Sr₃Ni₃Ga₄ [R3m]; r2SCAN; DOS near EF (about ±0.2 eV): 0.316 states/eV per atom
CsCl-type LaTl(110) surface, d_slab = 11.1 Å; PBEsol; DOS near EF (about ±0.2 eV): 0.949 states/eV per atom
Mg₆MnGa₂, slab model of the (10-10) surface, thickness t ≈ 14 Å (ordered-cell indices); BEEF-vdW (remark: not the ground state); DOS near EF (about ±0.2 eV): 0.598 states/eV per atom; spin polarization near the Fermi level: -35.78 %; maximum local spin moment: 3.359 μB
La₂AsTe(10-10) surface [R-3m], d_slab = 11.4 Å; r2SCAN; DOS near EF (about ±0.2 eV): 0.514 states/eV per atom
BaRh₂GaAs(100) surface [I4mm], d_slab = 4.2 Å; MVS; DOS near EF (about ±0.2 eV): 0.579 states/eV per atom
TaMoNiAl(110) surface [F-43m], d_slab = 4.3 Å; r²SCAN+rVV10; DOS near EF (about ±0.2 eV): 0.669 states/eV per atom
TiRu₂Pt₂Al₃(110) surface [P4mm], d_slab = 10.9 Å; SOGGA; DOS near EF (about ±0.2 eV): 0.461 states/eV per atom
MgRhZn, (001) film, about 14 Å thick (on the ordered crystal's own axes), with In for the outermost Mg; mBEEF; DOS near EF (about ±0.2 eV): 0.444 states/eV per atom